DFT results

GGA-PBEsol run on GeS2 [I-42d], Ni substituting for Ge, 1 in 10 finished: calculated widest gap near the Fermi level = 1.204 eV, calculated gap between filled and empty levels = 0.192 eV; vs measured: undoped GeS2 (phase not stated): band gap 3.4 eV
HSE06 run on LuF3 [Pm-3m, #221] finished: calculated widest gap near the Fermi level = 8.984 eV, calculated gap between filled and empty levels = 8.984 eV
GGA-PBEsol run on AlInSc4N6 [P2/m, #10], lead substitutional on aluminum (PbAl), 1 out of 4 finished: substitution energy = 5.28 eV
mBEEF run on Ga2InBAs4 [Cm, #8], (010) facet, d_slab = 3.9 Å finished: electron affinity = 3.98 eV
GGA-PBEsol run on Al4Ni2RhIr [P4/mmm, #123], cobalt substitutional on nickel (CoNi), 1 out of 8 finished: lattice constant a = 2.936 Å, lattice constant c = 11.60 Å, mean distance from the doped site to its 8 nearest neighbours = 2.484 Å, change in volume per atom = -0.234 %
HSE06 run on InLa2Si2 [P4/mbm, #127], bismuth substitutional on silicon (BiSi), 1 out of 12 finished: substitution energy = 0.33 eV
r2SCAN+D4+SOC run on ordered HgS0.25Se0.75 [Pmm2, #25], neutral vacancy on the mercury sublattice (VHg) (next to 1 S and 3 Se), 32-atom supercell, elemental reference states (remark: doubtful: it includes the strain energy of another functional's geometry) finished: formation energy = 2.16 eV
PET-OMat-S (machine-learned potential) run on PtNiCo2B4 [Cm, #8] finished: bulk modulus = 275 GPa
r²SCAN run on Zn3PtCa3 [P-1, #2], copper substitutional on platinum (CuPt), 1 out of 4 finished: density of states within about 0.4 eV of the Fermi level = 0.580 states/eV per atom
LDA run on Sr2PdZn [R3m], neutral Zn interstitial, 28-atom cell, from the pure elements (remark: doubtful: it includes the strain energy of another functional's geometry) finished: formation energy = 0.19 eV
HSE06 run on ZnAuMg2Ba [I4mm, #107], neutral vacancy on the barium sublattice (VBa), 25-atom supercell, elemental reference states (remark: doubtful: it includes the strain energy of another functional's geometry) finished: formation energy = 2.62 eV
LDA run on ReCsCl6 [R-3, #148], (11-20) facet, d_slab = 4.7 Å finished: net magnetic moment = 0.25 μB/atom